Calculated properties

When intact adsorbed InCl3 on (0001) face of ruthenium with 25% of its hcp hollows filled by oxygen in a 2×2 superstructure (coverage 0.99 per nm²) is calculated with r2SCAN on r2SCAN+rVV10 geometries (remark: partly dissociated, with a bond stretched by over 18%; at best metastable, as a reacted form is lower), the work function with the adsorbate is 6.02 eV.
When reacted trisilylamine (split into H4NSi3 (on Ir and O) and 5 × H (on Ir)) on (2×2) phase of fcc-site O on Ir(111) at 1/4 ML coverage (coverage 0.98 per nm²) is calculated with r2SCAN on r2SCAN+rVV10 geometries (remark: other products may be lower), the work function with the adsorbate is 5.16 eV.